With transition-state theory on rev-vdW-DF2//r²SCAN+rVV10, we obtain for the reaction SiH2Cl2(g) → SiH2Cl* + Cl* (dissociative adsorption) at the two atoms of one dimer (bare Si and bare Si) on H-terminated Si(001)-(2×1) apart from the reaction site, with one subsurface Sb atom directly below the reaction site (periodic surface cell, 2.36 nm²) (remark: r2SCAN+rVV10 missed its lab check on barriers) a lg(r/s⁻¹) per free surface site, gas → TS, 1 Torr, 400 °C of 0.8, a lg(r/s⁻¹) per free surface site, gas → TS, 1 Torr, 600 °C of 1.0, a lg(r/s⁻¹) per free surface site, gas → TS, 1 Torr, 800 °C of 1.2, a lg(r/s⁻¹) per free surface site, gas → TS, 1 Torr, 1000 °C of 1.3, a lg(k/s⁻¹), adsorbed state → TS, at 400 °C of 9.2 and a lg(k/s⁻¹), adsorbed state → TS, at 600 °C of 9.8.

Calculations on Cu-site P at the energy barrier top for 1/2[1-10] shear on (110) in cubic Cu (No. 225) with PBEsol on r²SCAN geometries (remark: not checked against measurements) yield a segregation energy at the site closest to the fault plane (negative = bound) of -0.635 eV.

Calculations on a Zn atom (bonded to 4 O; 2.10 Å from the defect) at interstitial H (charge -1; as a hydroxyl; nearest metals Zn at 2.1 Å, Ga at 2.4 Å, In at 2.5 Å, Zn at 2.6 Å and Zn at 2.7 Å) in amorphous-phase InGaZnO4 with r2SCAN (remark: not checked against measurements; a learned potential made the glass; metals trap two of the electrons, and in HSE06 such forms are almost never as stable as charge +1; includes a lasting rearrangement of the glass; without the cell's charged background, about 0.2 eV higher per unit of positive charge; with the core hole its sign may differ) yield a Zn 1s XPS binding energy shift (initial-state approximation) referenced to the mean of all Zn sites in the defect-free film of 0.20 eV and an initial-state Zn 1s core-level shift (CLS) from the same atom's binding energy in the pristine structure of 0.58 eV.

Calculations on the abstraction SiF4(g) + SiH3(g) → SiF3(g) + SiH3F(g) with CCSD(T)//ωB97X-D3(BJ) yield an enthalpy of reaction at 298 K of 61.8 kJ mol⁻¹.

Calculations on one Y atom on a perfect GaS monolayer without a substrate (at the highest point of the minimum-energy path through the sheet) with r²SCAN+rVV10 yield a d⊥ from the sheet mid-plane of 4.26 Å, an Y Bader charge of 1.05 e, a μ_Y (Hirshfeld) of 1.52 Bohr magnetons, a total magnetisation of 3 Bohr magnetons, a r_min(Y–S) of 2.65 Å and a r_min(Y–Ga) of 3.26 Å.

Calculations on the decomposition of chemisorbed or physisorbed CH2CH to surface-bound C2H2 and H on Al/Co-terminated CoAl(110) with RPBE//rev-vdW-DF2 yield a forward activation barrier from the adsorbed reactant of 0.60 eV.

With r²SCAN on r²SCAN+rVV10 geometries, we obtain for a Ru atom (bonded to 7 C) of intact adsorbed tricarbonyl(1,3-cyclohexadiene)ruthenium on clean (100)-oriented TiN surface (surface concentration Γ = 0.86 nm⁻²) a Ru Bader charge (ground state) of 0.71 e, a Bader atomic charge q(Ru) in the core-hole final state, hole charge counted of 0.32 e and a core-hole-induced increase in the adsorbate's Bader electron count (overestimates CT) of 0.77.

Calculations on the gas-phase dissociation TaFCl → TaCl + F with ωB97M-V//ωB97X-D3(BJ) (remark: not checked against measurements; includes a large, rough spin-orbit shift; a ground state's spin is unsure) yield a bond dissociation energy at 0 K of 6.45 eV.

With r²SCAN on r²SCAN+rVV10 geometries, we obtain for an N atom (bonded to 2 C and Zr, and to Ir of the surface; one of 3 alike) of intact adsorbed ZrCp(NMe2)3 on bare Ir(111) (coverage 0.98 per nm²) (remark: at best metastable, as a reacted form is lower) a N Bader charge (ground state) of -1.17 e, a Bader atomic charge q(N) in the core-hole final state, hole charge counted of -1.17 e and a core-hole-induced increase in the adsorbate's Bader electron count (overestimates CT) of 0.68.

With r²SCAN on HSE06 geometries, we obtain for Co on In's site in bixbyite In2O3 (Ia-3) (charge +1, spin 1/2, on the In site with 6 O at a mean 2.18 Å, about S6 symmetry, nucleus: O with 4 In at 2.12 to 2.24 Å, 4.06 Å from the atom with the most spin, mean of 6 alike) (remark: in a test radical the isotropic part was over 25% off the all-electron value) an isotropic ¹⁷O hyperfine constant A_iso of -1.10 MHz and an anisotropic ¹⁷O hyperfine coupling constant b (A∥ = a + 2b) of -0.90 MHz.

With r²SCAN+rVV10 with HSE06 band edges, we obtain for germanium replacing arsenic in monoclinic As2Se3 (No. 12) (at the 4i position with 6 Se nearest neighbours at 2.68 Å on average) (remark: this method missed its lab check) a most positive stable charge of 1 e and a minimum stable charge state of -1 e.

Calculations on the reaction CH3CH* → CH2CH* + H* on Si-terminated C49-TiSi2(021) (axes a < c < b) with optB88-vdW//rev-vdW-DF2 (remark: the same calculation in rev-vdW-DF2 missed its lab check) yield a forward activation barrier from the adsorbed reactant of 0.64 eV.

Calculations on a free pair of neutral cobalt and rhodium atoms (unrestricted formalism, lowest electronic state obtained) with scalar-relativistic r²SCAN yield a net number of unpaired electrons at 0.7 Å of 2, a net number of unpaired electrons at 0.8 Å of 2, a net number of unpaired electrons at 0.9 Å of 2, a net number of unpaired electrons at 1.3 Å of 2, a net number of unpaired electrons at 1.4 Å of 2 and a net number of unpaired electrons at 1.5 Å of 2.

Calculations on the C2H4/wurtzite ZnO(10-10) adsorption system, fluorinated surface with 11.9 fluorine atoms/nm² (not dissociated, surface concentration 0.75E14 cm-2) with r²SCAN+rVV10 (remark: not checked against measurements; the surface is metastable, as it has a lower form; a bond of the surface opens) yield an adsorption energy E_ads (negative = exothermic) of -0.66 eV.

With a mean-field microkinetic model on r²SCAN+rVV10//rev-vdW-DF2 (worse than guessing on published processes), we obtain for thermal ALD of NiSi2 on Si-terminated NiSi2(111) from Ni(tmeda)Cl2, then SiCl4, then H2 (doses: 10 Pa for 2 s then 100 Pa for 10 s then 100 Pa for 10 s, with 5 s purges, tmeda: tetramethylethylenediamine) (remark: this model missed its lab check; growth from the precursor alone may be false; the model has no sink for the precursor's carbon, so any that stays limits growth; some by-products' volatility is assumed; the precursor may be bound too weakly, as this method favours another spin; saturation is unsure, as dense layers rebuild the surface; self-limited growth, off the film's composition; not yet steady) a net GPC (Ni, 300 °C) of 0.61 atoms/nm² and a net GPC (Si, 300 °C) of 0.00 atoms/nm².

Calculations on orthorhombic SrCd2 (No. 74) (r2SCAN-optimized geometry with lattice parameters a < b < c) with r²SCAN with spin–orbit coupling + Boltzmann transport with a constant mean free path (remark: the same calculation in r2SCAN missed its lab check) yield an ordinary Hall coefficient R0 at 295 K in a weak field parallel to a (negative for electron-like carriers) of -2.20 ×10⁻¹⁰ m³/C, an initial slope dρ_H/dB of the ordinary Hall resistivity for B ∥ b at 295 K (negative if electron-like) of 2.44 ×10⁻¹⁰ m³/C, a normal Hall coefficient at 295 K in a weak magnetic field parallel to c (negative for n-type conduction) of 0.809 ×10⁻¹⁰ m³/C and an orientationally averaged weak-field ordinary Hall coefficient at 295 K of 0.352 ×10⁻¹⁰ m³/C.

Calculations on the B interstitial at the (211) twin boundary of C11b-type MoSi2 (Γ = 1/0.85 atoms/nm²) with RPBE (remark: not checked against measurements) yield a Rice-Wang change in cleavage work per impurity atom (negative when embrittling), impurity at its minimum-energy site on either cleaved surface of -0.94 eV.

With rev-vdW-DF2, we obtain for the surface reaction SiH3Cl* → SiH3* + Cl* on the Si-terminated MnP-type RhSi(011) surface (axes b < a < c) (remark: the saddle is mainly another motion than the bond's breaking) a transition-state Si–Cl bond length for the bond being broken of 2.14 Å, a magnitude of the TS imaginary frequency with the slab atoms held fixed of 19 cm-1, a net Bader charge of the adsorbate at the transition state of -0.01 e and a change in forward activation energy on including zero-point energy of -0.01 eV.

Calculations on the reaction Rh(Me-amd)(CO)2(g) + 13/2 H2O2(g) → Rh(s) + 4 CO2(g) + 2 HCN(g) + 3 H2(g) + 7 H2O(g) (Me-amd: N,N'-dimethylacetamidinate) with CCSD(T) with measured sublimation enthalpies yield an enthalpy change of the reaction at 298 K of -19.65 eV.

With harmonic transition-state theory on optB88-vdW//rev-vdW-DF2, we obtain for the splitting of surface-bound Ta(NH)Br into surface-bound TaBr and NH on the nitrogen-terminated (10-11) face of the epsilon phase of TaN (remark: the same calculation in rev-vdW-DF2 missed its lab check on barriers; the saddle has no imaginary mode on a rigid slab) a base-10 logarithm of the forward reaction rate constant in s⁻¹ at 200 °C of 4.1, a base-10 logarithm of the forward reaction rate constant in s⁻¹ at 300 °C of 5.6, a base-10 logarithm of the forward reaction rate constant in s⁻¹ at 400 °C of 6.6 and a log10 of the reverse rate constant in s⁻¹ at 300 °C, per site at unit coverages of 7.9.

With PBEsol (partly with r²SCAN force constants), we obtain for zincblende AlAs (No. 216) an upper frequency limit of the phonon spectrum of 11.7 THz, a direction-averaged vST of 3.04 km s⁻¹, a fast S-wave velocity VS1 averaged over propagation directions of 3.55 km s⁻¹ and a longitudinal speed of sound vL averaged over all directions of 5.84 km s⁻¹.

Calculations on the Sc(Me-amd)3/AlCl3/H2 thermal ALD sequence for Al3Sc on the Al/Sc-terminated Al3Sc(111) surface (doses: 10 Pa for 2 s then 100 Pa for 10 s then 100 Pa for 10 s, with 5 s purges, Me-amd: N,N'-dimethylacetamidinate) with a mean-field microkinetic model on rev-vdW-DF2 (worse than guessing on published processes) (remark: this model missed its lab check; the precursor already loosens a ligand as it lands; the model has no sink for the precursor's carbon, so any that stays limits growth; saturation is unsure, as dense layers rebuild the surface; no growth of Al3Sc, with solid ScN favoured; that may be false, as this functional puts deposition too far uphill; not yet steady) yield a net GPC (Al, 100 °C) of 0.0063 atoms/nm², a net GPC (Sc, 100 °C) of 0.00 atoms/nm², a net GPC (Al, 200 °C) of -0.0052 atoms/nm² and a net GPC (Sc, 200 °C) of 0.00 atoms/nm².

With RPBE//rev-vdW-DF2, we obtain for the reaction CH3Br* → CH3* + Br* on Si-terminated NbSi2(10-12) (remark: not checked against measurements) a ΔE of reaction with adsorbates at infinite separation of -1.70 eV.

With scalar-relativistic MP2, we obtain for a free pair of neutral neon and mercury atoms (state: lowest found, energy reference: free atoms) (remark: not checked against measurements) an interaction energy ΔE_int at 0.6 Å of 684.7 eV, an interaction energy ΔE_int at 0.7 Å of 403.9 eV, an interaction energy ΔE_int at 0.8 Å of 248.5 eV, an interaction energy ΔE_int at 0.9 Å of 157.7 eV, an interaction energy ΔE_int at 1 Å of 102.6 eV and an interaction energy ΔE_int at 1.1 Å of 67.45 eV.

Calculations on amorphous gallium zinc oxide (5:1 Ga:Zn) with one O replaced by F (O site, originally CN = 3 with r(O–Ga) = 1.85, 1.85, 1.89 Å, EC − EF = 0, w.r.t. ½F2 and ½O2) with DD-PBE0 (remark: a learned potential made the glass; not checked against measurements; one site in one model; a lower form of another sort isn't counted) yield a defect formation energy, q = +1 of 1.39 eV.

Calculations on Ti-doped polar orthorhombic ZrO2 (Pca2₁) with Ti on 12.5% of cation sites ((111) thin film under 0% biaxial strain, one quasirandom Zr28Ti4O64 supercell) with PBEsol (remark: not checked against measurements) yield a calculated Eg (counting any defect levels) of 2.95 eV.

Calculations on the reaction MeSO3H → O3SMe* + H* (by O-H scission, opening one of the surface's Si-N bonds; MeSO3H = methanesulfonic acid) on amorphous Si3N4, surface groups: 4.3 NH2/nm² + 4.3 NH/nm² (simulation cell cross-section 1.16 nm²) with ωB97M-V//r²SCAN+rVV10 (remark: not checked against measurements; its edge-sharing tetrahedra may be unusually reactive; one patch of a glass that a learned potential made; the slab has a lower form) yield a reaction energy from the separated reactants to the adsorbed products of -1.38 eV.

Calculations on a free pair of neutral ruthenium and gold atoms (minimum-energy electronic state among those found) with scalar-relativistic r²SCAN yield an energy difference ΔE between the second-lowest and lowest electronic configurations found at a separation of 2 Å of 0.05 eV, an energy difference ΔE between the second-lowest and lowest electronic configurations found at a separation of 2.2 Å of 0.09 eV and an energy difference ΔE between the second-lowest and lowest electronic configurations found at a separation of 2.4 Å of 0.10 eV.

With a collision-limit estimate on ωB97M(2)//PBE0-D3(BJ), we obtain for the gas-phase reaction HfI4 → HfI3 + I (remark: not checked against measurements) an upper limit of log10 k∞ (k∞ in s⁻¹) at 200 °C of -22.2, an upper limit of log10 k∞ (k∞ in s⁻¹) at 300 °C of -15.3 and an upper limit of log10 k∞ (k∞ in s⁻¹) at 400 °C of -10.4.

With PBE0-D3(BJ)//ωB97X-D3(BJ), we obtain for gaseous HfCl2(OtBu) (name: (tert-butoxo)dichlorohafnium) (remark: not checked against measurements) an IP_vert of 7.24 eV, an adiabatic ionization potential of 6.90 eV, an electron affinity (vertical) of 0.79 eV, an AEA of 0.81 eV and a vertical detachment energy of the anion of 0.93 eV.

With ωB97X-D3(BJ), we obtain for gaseous Ge(NH2)4⁺ (doublet, cation of: tetraaminogermane) a smallest germanium–nitrogen internuclear separation (central atom to ligand) of 1.772 Å, a longest Ge–N distance from the central atom to a ligand of 1.865 Å, a N-Ge-N bond angle (min.) of 85 degrees and a largest nitrogen–germanium–nitrogen bond angle of 123 degrees.

Calculations on gaseous WSCl3 (name: trichlorosulfidotungsten) with ωB97M-V without VV10//ωB97X-D3(BJ) yield a dipole moment of 0.98 D.